rhombohedral BaTiO3 (R3m), La on Ti's site by DD-RSH-CAM (remark: further charges may be stable) → emission FWHM at 300 K for electron capture in charge state 0 0.71 eV
AgInGeTe4 (I-4, tetragonal), Te-site vacancy (V_Te) by r²SCAN+rVV10 with HSE06 band edges → photoluminescence linewidth at 300 K for recombination of a valence-band hole with the defect in charge state -1 0.23 eV
Ruddlesden-Popper SrLa2Al2O7 (I4/mmm), N on O's site, site 4e at 0 0 0.3 by r²SCAN with HSE06 band edges (remark: further charges may be stable) → emission FWHM at 300 K for electron capture in charge state 0 0.60 eV
4H-carborundum, Cr incorporated on the Si sublattice (Cr_Si), 2b site (1/3, 2/3, 0.25) by r²SCAN with HSE06 band edges → emission FWHM at 300 K for electron capture in charge state +1 0.43 eV
CaGe2O5 (Pbam), N on O's site, site 4h at 0.16 0.07 0.5 by r²SCAN with HSE06 band edges (remark: further charges may be stable) → photoluminescence linewidth at 300 K for recombination of a valence-band hole with the defect in charge state -1 0.70 eV
KBi4F13 (I-4, tetragonal), antisite K on the Bi sublattice (K_Bi) by r²SCAN with HSE06 band edges (remark: further charges may be stable) → emission FWHM at 300 K for electron capture in charge state -1 0.98 eV
barium zinc diphosphate (P-1, triclinic), O-site vacancy (V_O), Wyck. 2i, x/a = 0.07, y/b = 0.89, z/c = 0.3 by r²SCAN with HSE06 band edges → photoluminescence linewidth at 300 K for recombination of a valence-band hole with the defect in charge state -1 0.77 eV
Ba2NdSbO6 (R-3), Si on Sb's site by r²SCAN with HSE06 band edges (remark: further charges may be stable) → emission FWHM at 300 K for electron capture in charge state 0 0.70 eV